First-principles data

dangling bond of N3≡Si• type near the Si3N4 interface with both polar faces of GaN, 5.1 Å into the amorphous Si3N4 from interface 2, the N face, (000-1), of GaN against Si3N4, total charge +1, reaction: Si-H + H on an anion → bare Si + H2 by DFT-r2SCAN (remark: one path at one site in one model; the H2 is bound to the site; not checked against measurements) → energy of the initial state relative to the neutral dangling bond alone, H2 in the gas and a hole at the valence edge of GaN -3.24 eV, energy of the transition state relative to the neutral dangling bond alone, H2 in the gas and a hole at the valence edge of GaN -1.26 eV, energy of the final state relative to the neutral dangling bond alone, H2 in the gas and a hole at the valence edge of GaN -1.29 eV